DFT results

With B1WC, we obtain for Te substituting for Se in Ag2Bi2O2SSe in P4mm (1 in 4) a computed largest spacing between adjacent energy levels near the Fermi level of 1.201 eV and a computed electronic gap between occupied and empty levels of 1.201 eV.